{"compound": "PbTiO₃ (perovskite)", "system": "(001) film at +2% biaxial strain, space group Amm2", "method": "r²SCAN+rVV10", "remark": "not checked against measurements", "mean bond length of Pb [Å]": 2.676, "shortest bond of Pb [Å]": 2.409, "effective coordination number of Pb": 8.6, "largest displacement of Pb from its ideal site [Å]": 0.44, "mean bond length of Ti [Å]": 1.911, "shortest bond of Ti [Å]": 1.833}